Simulation summary

adsorbate-free Co(0001), surface Co atom (bonded to 9 Co, and to 2 C and Ru of the adsorbate; 0.1 Å above the adsorbate-free surface's top heavy atom) beside intact adsorbed tricarbonyl(1,3-cyclohexadiene)ruthenium, coverage 1.19 per nm² | RPBE ΔSCF on r2SCAN+rVV10 geometries (remark: its lab check passed, but had no case like this; its calibration, in a metal, may not carry over; about the mean of a spin-split line) | core-level Co 2p3/2 binding energy (from the Fermi level, calibrated to one measured line) 778.27 eV